Computed values

When cubic ordered In0.75Al0.25Bi in P-43m is calculated with hybrid DFT (HSE06), the formation energy from the elements is -0.1 eV/atom.
We ran DFT (r2SCAN) on WB4 in P63/mmc and found that its formation energy from the elements is -0.2 eV/atom.
When orthorhombic thallium metavanadate in Pbcm is calculated with hybrid DFT (HSE06) (remark: without LO-TO splitting), the maximum zone-center phonon frequency (no LO-TO splitting) is 1017 cm^-1.
We ran DFT (r2SCAN) on Ti4In3 in P63/m and found that its magnetization M is 0.0 Bohr magnetons per atom.
We ran DFT (r2SCAN) on a (0001) slab of hexagonal Y166 in P6/mmm and found that its E_surf is 0.9 J m⁻².
When monoclinic LiCaAlN2 in P21/c is calculated with DFT (r2SCAN), the magnetization M is 0.0 Bohr magnetons per atom.
When kappa-Hf9W4S is calculated with DFT (r2SCAN), the volume per atom is 20 A^3/atom.
When monoclinic silver bismuth tungstate in C2/m (gap: HSE06, wavelength: 589, thickness: 500) is calculated with r2SCAN with spin-orbit coupling, by independent particles and with the shift to HSE06's gap, the spread of the absorption onset energy E_onset between polarisations (with SOC) is 0.14 eV, the absorption coefficient at 589 nm with SOC is 0 per μm, the upper limit of solar power conversion efficiency (PCE) for a 500 nm film with SOC included is 0.9 %, the independent-particle electronic dielectric constant ε∞ with SOC is 5.23 and the Abbe number νd with spin-orbit interaction included is 19.3.
When tetragonal Ti4VN4 in I4/m is calculated with r2SCAN, with independent particles, the extinction coefficient k of the film at 193 nm is 1.77, the refractive index n of the film at 193 nm is 2.09 and the thickness for OD 3 at 193 nm is 59 nm.
We ran TASK on enargite-type copper thiophosphate and found that its computed Eg^dir − Eg (TASK) is 0.15 eV.
We ran r2SCAN+rVV10 on the (11-2) surface of Ba(O2)2 in C2/c and found that its WF is 4.7 eV.
We ran DFT (r2SCAN) on pyrochlore Mn2Sc2O7 and found that its magnetization M is 0.5 Bohr magnetons per atom.
When Ga4SnSb2Se in I-42m is calculated with HSE06 with spin-orbit coupling where it matters, over all directions, the electron band mass is 0.06 m₀.
We ran DFT (r2SCAN) on the (105) surface of ScZr2N2 in Immm and found that its WF is 2.8 eV.
We ran DFT (r2SCAN) on orthorhombic BaAg2SiS4 in I222 and found that its formation energy from the elements is -1.1 eV/atom.
When trigonal CaFeTeO6 in P312 is calculated with r2SCAN+U, the formation energy from the elements is -1.8 eV/atom.